At the PBEsol ΔSCF on r²SCAN+rVV10 geometries level, a surface Cu atom (bonded to 9 Cu, and to C of the adsorbate; 0.1 Å above the adsorbate-free surface's top heavy atom; one of 3 alike) beside reacted ZnEt2 (split into C2H5Zn (on Cu) and C2H5 (on Cu)) on bare Cu(111) (coverage 0.67 per nm²) (remark: its lab check passed, but had no case like this; other products may be lower) shows a Cu 2p3/2 core-level binding energy (CLBE, Fermi-level reference, aligned to one measured peak) of 932.64 eV and a binding energy offset of the copper 2p3/2 photoemission peak from the substrate's own peak of -0.17 eV.